Simulation summary

DFT-r2SCAN gives Al2TeO6 in P42/mnm an average on-site force constant of Al of 309 N/m, an average on-site force constant of Te of 802 N/m and an average on-site force constant of O of 298 N/m.

DFT-HSE06 gives NaVSi2O6 in C2/c a high-frequency relative permittivity of 3.07, an index of refraction of 1.75, an optical anisotropy Δn of 0.054, a below-gap reflectance of 0.075 and an electronic dipole polarizability of 10.4 Å³ per formula unit.

DFT-r2SCAN gives hexagonal beryllium sulfide (BeS) in P63mc (remark: signs depend on the cell's orientation) a SHG coefficient d33 of 3.30 pm/V and a SHG coefficient d31 of -1.47 pm/V.

DFT-r2SCAN predicts that cubic ErV2Al20 in Fd-3m has a per-axis rms displacement of Er atoms from equilibrium at 0 K of 0.036 Å, a per-axis rms displacement of V atoms from equilibrium at 0 K of 0.038 Å and a per-axis rms displacement of Al atoms from equilibrium at 0 K of 0.055 Å.